## InGaZnO4 in the amorphous state, Ga atom (bonded to 4 O; 2.59 Å from the defect) at interstitial H (charge -1; as a hydroxyl; nearest metals Zn at 2.3 Å, Ga at 2.3 Å, Ga at 2.5 Å, Ga at 2.6 Å and Zn at 2.9 Å)
LAK on r2SCAN geometries results
remark: such values missed their lab check; a learned potential made the glass; it may ionize in a larger cell; metals trap two of the electrons, and in HSE06 such forms are almost never as stable as charge +1
quadrupole interaction constant C_Q of the ⁷¹Ga nucleus: 10.4 MHz